{"formula": "AgTaSe3", "sg": "Cmcm", "xc": "PET-OMat-S (machine-learned potential)", "softest optical mode frequency at q = 0 (negative if unstable) [cm-1]": 20.66}
{"formula": "LuMg5Pd3Zn3", "sg": "Imm2", "xc": "vdW-DF-cx", "density of states within about 0.4 eV of the Fermi energy [states/eV per atom]": 0.376}
{"formula": "MgLaCuP2", "sg": "Cm, #8", "xc": "r2SCAN", "cell volume per atom [A^3/atom]": 20.6}
{"formula": "YInSe2", "sg": "R-3m", "xc": "SevenNet-l3i5 (machine-learned potential)", "ΔEf [eV per atom]": -1.28}